First-principles data

- Zn on Ga's site with added H near the interface of Si3N4 on the polar faces of GaN, 3.5 Å into the GaN from interface 1, the Ga face, (0001), of GaN against Si3N4: hybrid DFT (HSE06) (remark: one site in one model; its depth differs with its charge) net spin moment of the cell at charge 0 0.00 Bohr magnetons
- N vacancy with added H near the Al₂O₃/Al₀.₂₅Ga₀.₇₅N(0001) interface, interface 1 (Al₂O₃ on Ga-polar Al₀.₂₅Ga₀.₇₅N(0001)), 1.5 Å into the Al₀.₂₅Ga₀.₇₅N: hybrid DFT (HSE06) (remark: one site in one model) net spin moment of the cell at charge 0 0.00 Bohr magnetons, H–Ga bond length, the shortest bond of the H atom, in charge state 0 1.615 angstrom, IAO atomic charge of H for the defect in charge state 0 -0.20 e
- an O vacancy with added 2 H near the interface of La-doped HfO2/SiO2 on Si(001), 0.2 Å into the amorphous HfO2 from interface 2, the first interface of SiO2 with HfO2: hybrid DFT (HSE06) (remark: one site in one model; the passivant doesn't stay bonded at the defect; its depth differs with its charge) net spin moment of the cell at charge +4 0.00 Bohr magnetons
- vacant O site near the interface of orthorhombic-phase Hf₀.₅Zr₀.₅O₂(100) on amorphous Al₂O₃, 0.1 Å into the orthorhombic Hf0.5Zr0.5O2 from interface 2, at a site bonded to 1 Al + 1 Hf + 1 Zr: hybrid DFT (HSE06) (remark: one site in one model) net spin moment of the cell at charge +1 1 Bohr magnetons, minimum cross-vacancy Al-Hf distance, q = +1 3.28 angstrom, peak single-atom spin from Hirshfeld population analysis, on Zr, in the +1 charge state 0.27 Bohr magnetons
- isolated Cl atom on free-standing pristine single-layer 1H-WSe₂, TS geometry for crossing the membrane: HSE06-D3(BJ) on r2SCAN+rVV10 geometries (remark: bonds of the sheet break open; new bonds form within the sheet) total magnetic moment 1 Bohr magnetons, computed occupied–unoccupied gap at the Brillouin-zone centre (81-atom periodic sheet) 0.85 eV
- near-interfacial S_Si defect with H incorporated in Si₄O₅N₂-on-Si(001), at a depth of 2.9 Å in the Si from interface 1: hybrid DFT (HSE06) (remark: one site in one model) net spin moment of the cell at charge +1 0.00 Bohr magnetons
- germanium vacancy (V_Ge) in the vicinity of the Ge(001)-HfO₂ interface, in Ge, 3.2 Å from interface 1 (upper Ge(001) face in contact with HfO₂), site coordinated by 4 Ge: hybrid DFT (HSE06) (remark: one site in one model) net spin moment of the cell at charge -2 0.00 Bohr magnetons, d(Ge–Ge), shortest across the vacancy in the -2 charge state 3.16 angstrom
- one Br atom on free-standing graphene with a divacancy, where it lands: rev-vdW-DF2 on r2SCAN+rVV10 geometries (remark: the spin state depends on the k-mesh) total magnetic moment 0.00 Bohr magnetons
- a P vacancy near the interface of Al2O3 on In-terminated InP(001), 1.9 Å into the InP from interface 2, the lower cation-terminated (001) face of InP against Al2O3, at a site bonded to 4 In: hybrid DFT (HSE06) (remark: one site in one model) net spin moment of the cell at charge -2 1 Bohr magnetons, d(In–In), shortest across the vacancy in the -2 charge state 3.13 angstrom, peak single-atom spin from Hirshfeld population analysis, on In, in the -2 charge state 0.21 Bohr magnetons
- P_S defect in freestanding single-layer 2H-WS₂ at −2% biaxial strain: hybrid DFT (HSE06) (remark: such sites, shapes and spins missed their lab check) spin magnetic moment per supercell, charge state 0 1 Bohr magnetons, P–W bond length to the nearest neighbor (q = 0) 2.42 angstrom, q_Bader(P), charge state 0 -0.49 e, spin magnetic moment per supercell, charge state -1 0.0 Bohr magnetons, P–W bond length to the nearest neighbor (q = -1) 2.43 angstrom, q_Bader(P), charge state -1 -0.54 e
- V_Si near the interface of SiO₂ on the polar faces of 4H-SiC, model 4, in 4H-SiC at a depth of 6.4 Å from its C-face (0001̄) interface with SiO₂ (no. 2), 4 C in the site's first shell: hybrid DFT (HSE06) (remark: one site in one model; the defect moves or rebonds away from this site) net spin moment of the cell at charge +1 1 Bohr magnetons, d(C–C), shortest across the vacancy in the +1 charge state 1.56 angstrom, peak single-atom spin from Hirshfeld population analysis, on C, in the +1 charge state 0.48 Bohr magnetons
- Cu replacing Ga near the interface of an amorphous Al₂O₃ layer on amorphous InGa₃Zn₂O₈, 4-coordinated site (all O) in amorphous InGa₃Zn₂O₈, 0.4 Å away from interface 1: hybrid DFT (HSE06) (remark: one site in one model) net spin moment of the cell at charge -1 1 Bohr magnetons, Cu–O bond length, the shortest bond of the Cu atom, in charge state -1 1.925 angstrom, IAO atomic charge of Cu for the defect in charge state -1 1.34 e, peak single-atom spin from Hirshfeld population analysis, on Cu, in the -1 charge state 0.77 Bohr magnetons